First-principles data

formula & space group & case & functional & remark & result \\
\hline
F-covered Si(110) with one adatom bound to each topmost Si & - & etch step (*Si)SiF3 + *Si-F → *Si-*Si + SiF4(g) (SiF4 leaving, with a neighbour's F; once the site has reacted with 2 F2), 1.25 nm² cell & r2SCAN+rVV10 & not checked against measurements; may include the relief of strain in an etched pit & reaction energy (to the adsorbed products, before desorption) -1.03 eV \\
β-Ga₂O₃ & C2/m, monoclinic & silver incorporated on the gallium sublattice, on the Ga site with 6 O neighbours at a mean 2.00 Å, net spin 1 μB at charge +1 and 2 μB at charge 0 & hybrid DFT (HSE06) & such values missed their lab check & lattice relaxation energy in charge state +1, starting from the relaxed structure of charge state 0 0.90 eV; mean number of phonons emitted (Huang–Rhys factor) on relaxing in charge state +1 from the charge 0 geometry 18; effective mode energy in charge state +1, one-dimensional +1/0 configuration coordinate 43 meV; lattice relaxation energy in charge state 0, starting from the relaxed structure of charge state +1 1.04 eV; mean number of phonons emitted (Huang–Rhys factor) on relaxing in charge state 0 from the charge +1 geometry 22; effective mode energy in charge state 0, one-dimensional +1/0 configuration coordinate 42 meV \\
zinc blende Al0.67Sc0.33N with In on 4.17% of the cation sites & - & stress-free, one quasi-random Al30Sc16In2N48 cell & r2SCAN+rVV10 & the same calculation in HSE06 missed its lab check & calculated band-gap energy (counting any defect levels) 3.27 eV \\
zinc-blende SiGe & F-43m & interstitial H next to interstitial O, an ordered alloy, charge -1, Cs symmetry, local vibrational mode: the 6th highest of 8, mostly of atoms other than the defect's H and O & DFT (r2SCAN) & - & harmonic vibrational wavenumber 441 cm-1; harmonic vibrational frequency with silicon-30 substituted for silicon-28 at a site 1.60 Å from the defect's hydrogen atom 430 cm-1 \\
substitutional F on the Se site in freestanding 2H-MoSe₂ monolayer & - & - & rev-vdW-DF2 & such values missed their lab check & trap level Et − Ev (+1/0) 0.77 eV; donor ionization energy (+1/0) 0.72 eV; ε(+1/0) vs. vacuum -4.76 eV; acceptor ionization energy (0/−1) 1.73 eV; trap depth Ec − Et (0/−1) -0.24 eV; ε(0/-1) vs. vacuum -3.80 eV \\
B_Rh in Rh(110) (site depth 5.2 Å) & - & B relaxes off the site & rev-vdW-DF2 & this method missed its lab check on pure metals & substitution energy of B for Rh (B referenced to gas-phase BH₃ minus 3/2 H₂, Rh to solid Rh) -0.07 eV \\
pristine Mo(110) & - & surface Mo atom (bonded to 10 Mo, and to Cl and In of the adsorbate; 0.1 Å above the adsorbate-free surface's top heavy atom) beside reacted InCl3 (split into In (on Mo) and 3 × Cl (on Mo)), coverage 0.89 per nm² & r2SCAN ΔSCF on r2SCAN+rVV10 geometries & its lab check passed, but had no case like this; other products may be lower & Mo 3d5/2 BE (vs. EF, one-point calibration to experiment) 227.78 eV; Mo 3d5/2 core-level shift with respect to the substrate line -0.12 eV; Mo 3d5/2 initial-state shift vs. the substrate line 0.01 eV; final-state term of ΔEB(Mo 3d5/2) relative to the substrate peak -0.13 eV \\
B3 AlAs & - & boron interstitial, charge +1, no free-carrier scattering, 1e20 defects/cm³, 300 K, relaxation-time approximation & PBEsol (partly with r2SCAN force constants) + T-matrix and Boltzmann transport & the same calculation in r2SCAN missed its lab check on dopants that give free carriers; the defect's scattering is probably a little low; from a small supercell, whose images affect the defect strongly; rough, as a distortion around the defect is nearly unstable; rough, as it relaxed to another structure than r2SCAN's; that move may be an artifact of one k-point & frequency at which the cumulative κL reaches 50% of its total 1.8 THz; phonon mean free path ℓ at which the normalised accumulated κ is 50% 150 nm \\
bare Ru(0001) & - & reaction HfCp(NMe2)3 → Hf(C5H5)(NMe2)2* + NMe2* (HfCp(NMe2)3 = (cyclopentadienyl)tris(dimethylamido)hafnium) at a full inhibitor layer of aniline (bound by aniline → C6H6N* + ½ H2; 1.9 per nm²), 1.57 nm² cell, gas at 10 Pa & transition-state theory on r2SCAN+rVV10 & not checked against measurements; an unconfirmed saddle; with estimated vibrations & log10 of the site-normalised net rate (s⁻¹) at 150 °C, parallel reactions not considered -19.7; log10 of the site-normalised net rate (s⁻¹) at 250 °C, parallel reactions not considered -17.3; log10 of the site-normalised net rate (s⁻¹) at 350 °C, parallel reactions not considered -15.6 \\
the third transition state in the aqueous cleavage of the In-O bond of In(OH)F(H2O)-OIn(OH)2(H2O) (a cluster model of In2O3) by H2O2 (keeping its O-O bond) & - & 3 further explicit waters, etchant at 1 mol/L, a path on which the metal first binds the new group; at this point: In-O breaks and H transfer & B3LYP-D4/C-PCM & - & distance between the central In and the leaving O 2.997 Å; absolute value of the imaginary frequency 102 cm-1 \\
Ge & Fd3̄m, cubic & ordered alloy with Pb substituting for 1 of 16 Ge atoms, neutral Ge15Pb cell of symmetry F-43m & RPBE & - & mean lattice parameter ⟨a⟩ (host-cell basis) 5.908 Å \\
H-covered (112̄0) surface of 4H-SiC & - & reaction SiH3(g) + H* → SiH4(g) (abstraction by a radical) at a surface Si atom, 1.07 nm² cell & r2SCAN+rVV10 & - & ΔZPE‡ (transition state minus adsorbed state) -0.11 eV; ΔE_ZPE of the TS with respect to the separated reactants -0.09 eV; zero-point vibrational energy (ZPVE) correction to the adsorption energy of the reactant before it reacts 0.02 eV; ZPE contribution to the overall reaction energy, with reactants and products both at infinite separation 0.03 eV \\
a Ga vacancy near the interface of Al2O3 on GaN(0001) & - & 1.6 Å into the GaN from interface 2, the N face, (000-1), of GaN against Al2O3, at a site bonded to 4 N & hybrid DFT (HSE06) & one site in one model; not converged with the cell's size; this method missed its lab check & Et − Ev (-2/-3), GaN 2.62 eV; trap level (-2/-3) below EC of GaN 0.59 eV; thermodynamic transition level ε(-2/-3) relative to the valence band maximum of amorphous Al₂O₃ 4.08 eV; E_CBM(a-Al₂O₃) − ε(-2/-3) 1.36 eV \\
oxygen vacancy near the Si₄O₅N₂/Si(001) interface & - & 4.7 Å into the amorphous Si4O5N2 from interface 1, total charge 0, reaction: among the atoms of Si-Si + H2, a step that breaks H-H and forms Si-H and Si-H & HISS & one path at one site in one model; a more direct path may be much lower; may include a change elsewhere in the stack; not checked against measurements & energy of the transition state with respect to the neutral site plus free H₂ 1.29 eV \\
a 5-layer stack of WSe2 in AbA BcB AbA BcB CaC stacking & - & sites lettered from the bottom, anions in capitals & HSE06 on r2SCAN+rVV10 geometries & not checked against measurements & average electrostatic potential at the atoms of layer 2 relative to those of layer 1 (layers numbered from the bottom) -36.0 mV; average electrostatic potential at the atoms of layer 3 relative to those of layer 2 (layers numbered from the bottom) 44.0 mV; average electrostatic potential at the atoms of layer 4 relative to those of layer 3 (layers numbered from the bottom) -45.3 mV; average electrostatic potential at the atoms of layer 5 relative to those of layer 4 (layers numbered from the bottom) -52.1 mV \\
gaseous Ni(N2) & - & name: (dinitrogen)nickel & ωB97X-D3(BJ) & - & distance between the central Ni atom and a coordinating N atom 1.716 Å \\
a 3-atom Ru cluster on α-cristobalite SiO2(101) with 4.9 Si-CH3 per nm² & - & unreacted with the surface & rev-vdW-DF2 & the same calculation in r2SCAN+rVV10 missed its lab check; rests on an intact structure that is metastable against reacting with the surface; the flat form isn't level & energy of the heaped or upright form less the flat-lying form -0.83 eV \\
aqueous [Al(OH)3-OSi(OH)3]⁻ & - & before any attack on the bond shown by the dash & B3LYP-D4/C-PCM & continuum solvation is poor at so high a charge & distance between the central Al and the leaving O 1.773 Å \\
organosilicate glass (SiCOH) with CH2 as a quarter of its bridges (modelled as Si32C16O48H32) & - & reaction Si-C + H2 → Si-H + H-C of one molecule with one Si-C bond, at one 1.88 Å bond picked as typical, with the attacked Si bonded to 2 O and 2 C, and the leaving C to 2 H and 2 Si at angles of 107°, 108° and 118° to the bond & r2SCAN on r2SCAN+rVV10 geometries & not checked against measurements; the glass is a bond-switching model & encounter complex energy relative to the infinitely separated molecule and glass -0.03 eV \\
pristine W(110) & - & F atom (bonded to 2 W of the surface) of reacted SiF4 (split into F3Si (on W) and F (on W)), coverage 0.88 per nm² & r2SCAN ΔSCF on r2SCAN+rVV10 geometries & not checked against measurements; other products may be lower & BE(F 1s) + Φ(adsorbate-free surface) − BE(F 1s, F bonded to Si in SiF₄ gas) -5.47 eV; initial-state contribution to the F 1s core-level shift relative to F bonded to Si in gas-phase SiF₄, with the work function of the adsorbate-free surface added -0.67 eV; final-state term of ΔBE(F 1s) vs. F bonded to Si in gas-phase SiF₄, after adding the work function Φ of the adsorbate-free surface -4.80 eV \\
the reaction AlH(CH3)Cl* → AlH(CH3)* + Cl* on Al-terminated Al3Ti(110) & - & - & harmonic transition-state theory on r2SCAN+rVV10//rev-vdW-DF2 & the same calculation in rev-vdW-DF2 missed its lab check on barriers & log10 kf(200 °C) in s⁻¹ 10.3; log10 kf(300 °C) in s⁻¹ 10.7; log10 kf(400 °C) in s⁻¹ 11.0; log10 of the site-normalized backward rate constant in s⁻¹ at unit coverages, 300 °C 12.3; log10 of the fraction of gas-phase collisions with the surface that lead to reaction at 300 °C 0.0 \\
sphalerite ZnTe & - & boron incorporated on the tellurium sublattice & hybrid DFT (HSE06) & spin-orbit coupling matters here, and is left out & trap level Et − Ev (−1/−2) 1.03 eV; trap depth Ec − Et (−1/−2) 1.29 eV; trap level Et − Ev (−2/−3) 1.79 eV; trap depth Ec − Et (−2/−3) 0.53 eV \\
amorphous InGaZnO4 & - & Ga atom (bonded to 4 O; 3.19 Å from the defect) at an O vacancy holding one H (charge +1; as H on metal; the missing O was bonded to 1 In, 1 Ga and 1 Zn; nearest metals Ga at 2.0 Å, In at 2.3 Å, Zn at 2.5 Å, Ga at 2.8 Å and Ga at 3.2 Å) & DFT (r2SCAN) & such values missed their lab check; a learned potential made the glass & ⁷¹Ga quadrupole coupling C_Q (eQV_zz/h) -19.4 MHz; EFG asymmetry parameter η 0.68 \\
wurtzite AlN & P6₃mc, hexagonal & antisite nitrogen on the aluminum sublattice, charge +1, spin 1/2, about Cs symmetry, nucleus: Al with 4 N at 1.85 to 1.98 Å, 2.8 Å from the atom with the most spin, mean of 2 alike & hybrid DFT (HSE06) & the isotropic part lacks core polarization & a_iso(²⁷Al) 33.1 MHz; axial part b of the aluminum-27 hyperfine interaction (A∥ = A_iso + 2b) 3.36 MHz \\